{"formula": "BaMg6Ag2", "sg": "P4/mmm", "case": "In substituting for Mg (site 2 of 3), 4.17% In", "xc": "r2SCAN-L", "near-Fermi-level density of states (DOS, window half-width ≈ 0.4 eV) [states/eV per atom]": 0.492}